Simulation summary

Cu2O(100) with 5.6 bridging OH per nm² (a model of copper's native oxide), H2 adsorbed on a full inhibitor layer of ethanol (bound by EtOH + OH* → C2H5O* + H2O; 5.6 per nm²), 1.43 nm² cell
functional: transition-state theory on rev-vdW-DF2//r2SCAN+rVV10
remark: r2SCAN+rVV10 missed its lab check on layers' densities and losses
log10 of the molecular desorption rate constant in s⁻¹ at 150 °C: 12.1
log10 of the molecular desorption rate constant in s⁻¹ at 250 °C: 12.0
log10 of the molecular desorption rate constant in s⁻¹ at 350 °C: 11.9
log10 of the molecular desorption rate constant in s⁻¹ at 450 °C: 11.9

In-Ga-Zn oxide (amorphous, 2:1:1 metal atomic ratio), In atom (neighbours O at 2.11, 2.15, 2.17, 2.23, 2.36 and 2.47 Å; nearest metal Ga at 3.12 Å), defect-free quenched configuration #3
functional: DFT (r2SCAN)
remark: not checked against measurements; a learned potential made the glass
initial-state In 1s core-level shift (CLS) from the mean In binding energy in the defect-free film: 0.21 eV

CH$_3$CCH$_3$ on Si-terminated C54-TiSi$_2$(111)
functional: optB88-vdW//rev-vdW-DF2
remark: the same calculation in rev-vdW-DF2 missed its lab check
ΔE$_f$ [CH$_4$(g)/H$_2$(g) reference]: 2.26 eV

SnO$_2$ [No. 136], [10$\bar{1}$](101) slip, interplanar spacing 1.03 Å at the slip plane
functional: LDA on r2SCAN geometries
remark: not checked against measurements
unstable stacking energy, atoms relaxed only perpendicular to the fault plane: 3267 mJ/m²

single W adatom on 1L-WSe$_2$, no reaction with the surface
functional: HSE06+D3(BJ)//r2SCAN+rVV10
remark: the same calculation in r2SCAN+rVV10 missed its lab check; rests on an intact structure that is metastable against reacting with the surface
atomic binding energy to the surface, referenced to the atom in vacuum (positive if bound): 1.39 eV

bare AlN(10$\bar{1}$0) surface, ordered monolayer of the thiol C8H18S (R-SH → RS* + H*, R = octyl, H* on a surface anion), packing density 4.32 molecules/nm², 2 per supercell
functional: rev-vdW-DF2
number of tail bonds in the gauche conformation: 0 per cell
mean number of adsorbate–substrate bonds: 1.5 per molecule
average S–Al bond length (molecule–surface): 2.39 angstrom

the gas-phase reaction LaF3 → LaF2 + F
functional: a collision-limit estimate on CCSD(T)//PBE0-D3(BJ)
remark: not checked against measurements
log10 of the upper-bound first-order rate constant (s⁻¹) in the high-pressure limit at 200 °C: -53.9
log10 of the upper-bound first-order rate constant (s⁻¹) in the high-pressure limit at 300 °C: -41.6
log10 of the upper-bound first-order rate constant (s⁻¹) in the high-pressure limit at 400 °C: -32.9

Cl-passivated Si(100)-2×1 surface (one Cl per dimer atom) relative to amorphous SiO$_2$ with 4.1 OH groups per nm², initial uptake of SiH3Cl with no inhibitor, precursor partial pressure 10 Pa
functional: transition-state theory on rev-vdW-DF2//r2SCAN+rVV10 (no better than guessing on published processes)
remark: this method missed its lab check on sticking probabilities; first steps on ideal surfaces, not a film's selectivity; one patch of a glass that a learned potential made; the limits are for a further step that takes 1 s or no time; the slab has a lower form; this approach missed its lab check on selectivity
lower limit of the log10 uptake rate ratio (Cl-terminated Si/SiO$_2$) at 400 °C: -20.6
lower limit of the log10 uptake rate ratio (Cl-terminated Si/SiO$_2$) at 500 °C: -19.7
lower limit of the log10 uptake rate ratio (Cl-terminated Si/SiO$_2$) at 600 °C: -19.0
upper bound of log₁₀ of the uptake rate on chlorine-terminated silicon relative to SiO$_2$ at 400 °C: -5.0
upper bound of log₁₀ of the uptake rate on chlorine-terminated silicon relative to SiO$_2$ at 500 °C: -4.3
upper bound of log₁₀ of the uptake rate on chlorine-terminated silicon relative to SiO$_2$ at 600 °C: -3.8

CH$_3$CHOH adsorbed on the Mo(110) surface precovered with 10.7 × 10^14 F atoms/cm², periodic surface cell of 1.12 square nanometres
functional: rev-vdW-DF2
remark: the layer rearranges into a higher form than its reference, and a lower one may exist; the layer has a lower arrangement that the search missed
closest C(ads)–Mo(surf) contact: 2.25 angstrom
closest H(ads)–Mo(surf) contact: 2.17 angstrom
closest O(ads)–Mo(surf) contact: 2.24 angstrom
r$_{max}$(C–H), adsorbate-internal bonds: 1.13 angstrom
d_C–C of the adsorbed species: 1.52 angstrom
d(C–O) in the adsorbate: 1.49 angstrom

a-ZrO$_2$/a-Al$_2$O$_3$ stack, O atom (bonded to 3 Al at 1.73 to 1.90 Å; 2.2 Å from the defect's centre; 2.0 Å into the amorphous Al2O3 from the interface) at interstitial H (charge -1; 2.0 Å into the amorphous Al2O3 from the interface) in a stack
functional: HSE06 ΔSCF
remark: atoms' shifts narrowly missed their lab check; one small model of the interface; includes a wider rearrangement of the stack; includes this model's interface dipole
O 1s XPS peak shift toward higher binding energy from the average position inside the amorphous ZrO$_2$ before the defect is introduced: 0.46 eV

gas-phase dissociation allyl → CH2CHCH + H, parent molecule: allyl radical
functional: PBE0-D3(BJ)//ωB97X-D3(BJ)
remark: not checked against measurements
bond dissociation energy (BDE) at 0 K: 4.53 eV

an O vacancy near the interface of amorphous HfO2 on monolayer MoS2, 1.1 Å into the amorphous HfO2 from interface 1, at a site bonded to 2 Hf
functional: r2SCAN+rVV10
remark: one site in one model; shallow levels aren't counted; the defect moves or rebonds away from this site; a lower structure may be missing
energetically favored charge state across the whole bandgap of monolayer (ML) MoS$_2$: 2 e